Simulation summary

According to r2SCAN+rVV10, tetragonal SrAgBi₂ in No. 129 has an imaginary part of the interband dielectric function at 3 eV of 11 and an imaginary part of the interband dielectric function at 5 eV of 5.9.
According to DFT (r2SCAN), monoclinic HfZr₂Ni₄P₄ in No. 6 has an E_f of -1.05 eV atom⁻¹.
At the r2SCAN+rVV10 level, monoclinic Tl₂PbPuS₄ in No. 10 shows a formation energy relative to the convex hull of 18 meV atom⁻¹, a cohesive energy of 4.00 eV atom⁻¹, a mass density of 7.59 g/cm^3 and a DFT+SOC formation energy of -0.960 eV atom⁻¹.
According to hybrid DFT (HSE06), Pb4Ti2Ta2O13 in Imm2 has a theoretical minimum direct band gap of 3.20 eV, a theoretical band gap with SOC of 2.44 eV and a theoretical lowest direct energy gap with spin–orbit effects of 3.06 eV.
According to r2SCAN+rVV10, orthorhombic RbLuCdSe₃ in No. 63 has a ⟨q_Bader⟩(Rb) of 0.82 e, a ⟨q_Bader⟩(Lu) of 1.93 e, a ⟨q_Bader⟩(Cd) of 0.64 e and a ⟨q_Bader⟩(Se) of -1.13 e.
According to DFT (r2SCAN), Au4GaGe in P2/m has a total DOS at the Fermi energy calculated with SOC of 0.31 per eV per atom.
According to DFT (r2SCAN), KGaH3BP2O10 in C2/c has a mh* along b of 4.1 m₀, a hole effective mass at 2° from the c* axis of 5.3 m₀ and a valence-band hole effective mass at an angle of 2° to a of 20 m₀.
At the r2SCAN+rVV10 level, Ca2BiF in P21/c shows an average volume per atom of 25.9 Å³/atom.